DFT results

- NaAlH4 (Cmcm): r2SCAN+D3(BJ) (remark: doubtful) hole mass (harmonic mean over directions) 1.438 m_e
- Mg3Hg2Te5 (R3m): DFT (r2SCAN) hole mass (harmonic mean over directions) 0.195 m_e
- CaPdH6 (R-3m): LDA (VWN) hole mass (harmonic mean over directions) 0.336 m_e
- ScBiAl2O6 (R3): DFT (PBEsol) hole mass (harmonic mean over directions) 1.534 m_e, shear modulus (Hill average) 96.18 GPa, Young's modulus (Hill average) 242.5 GPa, highest zone-centre vibration of the computed cell 716.1 cm⁻¹, energy of mixing from BiAlO3 and ScAlO3 in the R3c structure 38.46 meV/atom, Poisson's ratio (Hill average) 0.261
- Cs4Br3I (Cmmm): r2SCAN+SOC (remark: doubtful) hole mass (harmonic mean over directions) 1.966 m_e
- Cd2PbHgSTe3 (Pm): DFT (r2SCAN) hole mass (harmonic mean over directions) 0.644 m_e, highest zone-centre vibration of the computed cell 256.5 cm⁻¹
- SrPbBr2Cl2 (P-4m2): DFT (r2SCAN) (remark: doubtful) hole mass (harmonic mean over directions) 1.235 m_e
- Cs2SrCaBr6 (Fm-3m): MS0 (remark: doubtful) hole mass (harmonic mean over directions) 1.659 m_e
- BaPBiO6 (P312): DFT (PBEsol) (remark: doubtful) hole mass (harmonic mean over directions) 4.599 m_e
- LuNaSSe (R-3m): DFT (PBEsol) hole mass (harmonic mean over directions) 1.211 m_e, shear modulus (Hill average) 11.17 GPa, Young's modulus (Hill average) 31.22 GPa, elastic constant C11 67.98 GPa, elastic constant C12 54.49 GPa
- Y4S2TeSeH4 (C2/m): DFT (r2SCAN) hole mass (harmonic mean over directions) 0.272 m_e
- HgP2 (Pna21): DFT (PBEsol) hole mass (harmonic mean over directions) 0.422 m_e, shear modulus (Hill average) 32.50 GPa, Young's modulus (Hill average) 83.73 GPa, Poisson's ratio (Hill average) 0.288, longitudinal speed of sound in a polycrystal 4.116 km/s
- RbKZn2F6 (Fm-3m): DFT (r2SCAN) (remark: doubtful) hole mass (harmonic mean over directions) 1.135 m_e
- AgAu5TaNbS8 (P-4m2): DFT (r2SCAN) hole mass (harmonic mean over directions) 0.531 m_e, highest zone-centre vibration of the computed cell 385.4 cm⁻¹, energy of mixing from Ag6TaNbS8 and Au6TaNbS8 in the P-4m2 structure 1.85 meV/atom
- SrCaAsI (R3m): DFT (r2SCAN) hole mass (harmonic mean over directions) 0.688 m_e
- BiGaO2S (P4mm): DFT (PBEsol) hole mass (harmonic mean over directions) 0.690 m_e, shear modulus (Hill average) 44.33 GPa, Young's modulus (Hill average) 116.8 GPa, elastic constant C11 180.9 GPa, elastic constant C12 121.0 GPa
- MoWO6 (P-1): DFT (PBEsol) (remark: doubtful) hole mass (harmonic mean over directions) 2.602 m_e
- SrAg2Te2 (P-3m1): DFT-LDA hole mass (harmonic mean over directions) 0.175 m_e
- Rb2LuInI6 (Fm-3m): LDA (VWN) hole mass (harmonic mean over directions) 0.481 m_e
- SnZr2Se3S3 (P1): TASK hole mass (harmonic mean over directions) 0.729 m_e
- LiTiNO (Pmmn): SCAN (remark: doubtful) hole mass (harmonic mean over directions) 0.363 m_e
- CdZn2S3 (I-4m2), (001) biaxial strain, ε∥ = +2.25%, ε⊥ = 0: DFT (PBEsol) hole mass (harmonic mean over directions) 0.336 m_e, energy relative to the unstrained cell 9.098 meV/atom, mean in-plane stress, positive in tension 3.154 GPa
- MgZn3Sn4As8 (P1): r2SCAN+rVV10 hole mass (harmonic mean over directions) 0.115 m_e
- MgLu2SiO6 (R-3): r2SCAN+D3(BJ) (remark: doubtful) hole mass (harmonic mean over directions) 2.282 m_e
- BaZnOSe (Cmcm): DFT (PBEsol) hole mass (harmonic mean over directions) 0.527 m_e, shear modulus (Hill average) 34.65 GPa, Young's modulus (Hill average) 87.13 GPa, Poisson's ratio (Hill average) 0.257, longitudinal speed of sound in a polycrystal 4.167 km/s
- AlSiS3 (P-31m): r2SCAN+D3(BJ) hole mass (harmonic mean over directions) 1.323 m_e
- CsZnSb (P-6m2): DFT (PBEsol) hole mass (harmonic mean over directions) 0.110 m_e, shear modulus (Hill average) 17.46 GPa, Young's modulus (Hill average) 43.03 GPa, elastic constant C11 71.19 GPa, elastic constant C12 23.84 GPa
- HfOsIrAl (F-43m): DFT (r2SCAN) hole mass (harmonic mean over directions) 0.134 m_e
- Li2TlGaTe4 (I-4): DFT (r2SCAN) hole mass (harmonic mean over directions) 0.409 m_e
- OsTlCl6 (R-3m): DFT (PBEsol) hole mass (harmonic mean over directions) 0.908 m_e, shear modulus (Hill average) 5.24 GPa, Young's modulus (Hill average) 13.84 GPa, elastic constant C11 12.64 GPa, elastic constant C12 7.98 GPa, elastic constant C13 12.79 GPa
- Sr6SiO8 (Fm-3m): DFT (PBEsol) hole mass (harmonic mean over directions) 1.243 m_e, shear modulus (Hill average) 61.13 GPa, Young's modulus (Hill average) 152.4 GPa, elastic constant C11 190.3 GPa, elastic constant C12 55.09 GPa
- AgAuZnCl4 (I-4): r2SCAN+D4 hole mass (harmonic mean over directions) 3.298 m_e, highest zone-centre vibration of the computed cell 284.1 cm⁻¹